{"formula": "HF-assisted oxidation by H2O2 in water of the Si-Ge bond in a Si(GeH3)3-GeH3 cluster representing SiGe", "case": "3 extra explicit H2O, preassociated etchant at 1 mol/L, concerted oxidation", "xc": "ωB97M-V/SMD//B3LYP-D4", "remark": "this method missed its lab check; the change with temperature is unreliable; ωB97M-V's barriers for Ge and SiGe are far above those from measured etch rates", "maximum Gibbs energy rise from the reactants or any minimum to a later transition state at 80 °C [kJ mol⁻¹]": 158.3, "log10 of the pseudo-first-order Eyring rate constant per bond in s⁻¹ at 80 °C and 1 mol/L preassociated etchant": -10.5}